Q: What does r2SCAN meta-GGA give for neutral Ge(Sn) (site 1 of 2) in SnSi2Ge3 [#25] (24 atoms per supercell)?
A: The average outward relaxation of the first-neighbor shell around the defect is -0.129 angstrom and the largest displacement magnitude among host-lattice atoms is 0.131 angstrom.

Task: estimate the r2SCAN meta-GGA result for a neutral V vacancy in TiV2Si6 [C222] (36-atom cell).
Answer: average outward relaxation of the first-neighbor shell around the defect -0.021 angstrom and largest displacement magnitude among host-lattice atoms 0.100 angstrom